First-principles data

formula  space group  case  theory  result
hafnium niobium oxide (Hf$_{3}$NbO$_{8}$)  No. 115  under biaxial strain of -0.75% in the (001) plane  r²SCAN  a-axis lattice constant 3.531 Å; unit cell dimension c 10.31 Å; density 9.765 g cm⁻³; average nearest-neighbor distance 2.038 Å; shortest Hf–neighbor distance in the first coordination shell 2.042 Å; maximum distance from Hf to its first-shell neighbors 2.043 Å
CIn$_{2}$O  No. 166  under biaxial strain of -0.8% in the (0001) plane  r²SCAN  a-axis lattice constant 3.449 Å; unit cell dimension c 34.18 Å; density 7.290 g cm⁻³; average nearest-neighbor distance 2.237 Å; shortest In–neighbor distance in the first coordination shell 2.176 Å; maximum distance from In to its first-shell neighbors 2.479 Å